First-principles data

With PBEsol+U+V (U and V by linear response), we obtain for triclinic Fe₂₁Ti₉O₄₀ in P1, no. 1 (element: Fe) a highest PBEsol+U+V on-site magnetic moment of 3.91 μ_B.